Task: estimate the PBEsol result for Ni2CuIn (I-4m2).
Answer: frequency of the lowest Γ-point optical mode (negative values denote imaginary frequencies) 136.6 cm⁻¹, phonon contribution to the basal-plane electrical resistivity at 300 K 7.731 micro-ohm cm, phonon-limited resistivity along the c axis at 300 K 5.725 micro-ohm cm, λ 0.168 and average distance an electron travels between collisions at 300 K 12.95 nm

Task: estimate the HSE06 result for HfZrCrMo3 (R3m) (remark: doubtful: the average over energy may be far from the value at the Fermi level itself, and can even change the other way).
Answer: N(E) within ~0.2 eV of E_F 0.399 states/eV per atom